DFT results

Crystal & Symmetry & Case & Theory & Remark & Result \\
\hline
MoS2 & R-3m & on the lattice of HfS2 & rVV10 & doubtful & lowest zone-center optical phonon frequency (negative if imaginary) 172.1 cm^-1 \\
BiBr6KNa2 & #146 & - & r2SCAN meta-GGA & - & lowest zone-center optical phonon frequency (negative if imaginary) 43.12 cm^-1 \\
CaZnHf2O6 & Imm2 & - & DFT (PBEsol) & - & lowest zone-center optical phonon frequency (negative if imaginary) -70.46 cm^-1; average high-frequency dielectric constant 4.763; polarization-averaged long-wavelength refractive index 2.182 \\
NiAu2CuSn2 & Immm & at 16 GPa & r2SCAN meta-GGA & - & lowest zone-center optical phonon frequency (negative if imaginary) 60.42 cm^-1 \\